Computed values

Formula, System, Theory, Remark, log10 of the uptake rate ratio of Ru(0001) to SiOCH at 250 °C, log10 of the uptake rate ratio of Ru(0001) to SiOCH at 350 °C
"uncovered Ru(0001) compared with a SiOCH surrogate, methylated amorphous SiO2 carrying 2.8 Si-bound CH3 and 1.4 OH per nm²", "initial uptake of bis(ethylcyclopentadienyl)ruthenium after the inhibitor 2,2,6,6-tetramethyl-3,5-heptanedione (enol) (100 Pa; a layer with a one-molecule gap in each cell wherever it stays), precursor at 10 Pa", transition-state theory on rev-vdW-DF2//r2SCAN+rVV10 (no better than guessing on published processes), "this method missed its lab check on sticking probabilities; first steps on ideal surfaces, not a film's selectivity; one patch of a glass that a learned potential made; the slab may have a lower form; this approach missed its lab check on selectivity; uptake on Ru(0001) is rough; uptake on SiOCH may be too high", 16.0, 12.7